formula & case & functional & remark & binding energy of the Cu 2p3/2 photoemission line (zero at the Fermi level, calibrated using one measured line) [eV] & Cu 2p3/2 core-level shift with respect to the substrate line [eV] & initial-state Cu 2p3/2 chemical shift referenced to the substrate signal [eV] & screening component of the substrate-referenced copper 2p3/2 binding-energy shift [eV] \\
\hline
bare Cu(100) surface & surface Cu atom (bonded to 8 Cu, and to O of the adsorbate; 0.1 Å above the adsorbate-free surface's top heavy atom) beside the adsorbed product of the step CoCp(CO)2 → Co(C5H5)(CO)* + CO*, adsorption density 0.99 nm⁻² & r²SCAN ΔSCF on r²SCAN+rVV10 geometries & its lab check passed, but had no case like this; the product may have lower forms & 932.43 & -0.38 & -0.66 & 0.28 \\